Calculated properties

revPBE run on MgCd₃Se₄ in Amm2, +1.5% uniaxial strain along [100] finished: volume = 30.1 Å³ per atom
r²SCAN run on BaSrHf₂O₆ in Imm2, at 10 GPa finished: lattice constant a = 5.745 Å, lattice constant b = 8.082 Å, lattice constant c = 5.775 Å, density = 8.397 g/cm³, mean distance to the nearest neighbour = 2.151 Å, longest distance from Ba to its first shell of neighbours = 3.161 Å
HSE06 run on Mo4SSe5Te2 in Pm finished: theoretical band gap = 0.93 eV
revPBE run on NbWAsP3 in Cm, +1.2% biaxial strain in the (001) plane finished: density of states within about 0.2 eV of the Fermi level = 0.436 states/eV per atom
PBEsol run on η-Cu₂In in P6₃/mmc finished: density = 9.120 g/cm³, mean distance to the nearest neighbour = 2.569 Å, lattice constant a = 4.393 Å, lattice constant c = 5.270 Å, mean distance from the Cu site to its first shell of neighbours = 2.784 Å; vs observed: a = 4.278, c = 5.249 Å (Ni2In type)
PBEsol run on PbSbAsO₆ in P3̄1c, +2.4% biaxial strain in the (0001) plane (remark: doubtful) finished: energy relative to the unstrained cell = 13.74 meV/atom
r2SCAN+rVV10 run on MoSnTe₄ in P3m1 finished: density = 6.873 g/cm³, mean distance to the nearest neighbour = 2.838 Å, lattice constant a = 3.851 Å, lattice constant c = 13.64 Å, mean distance from the Mo site to its 6 nearest neighbours = 2.782 Å
PET-OMat-S (machine-learned potential) run on Fe₂CoNi in P4/mmm, +1% biaxial strain in the (100) plane, other dimensions held finished: energy relative to the unstrained cell = 2.417 meV/atom, mean in-plane stress, positive in tension = 3.369 GPa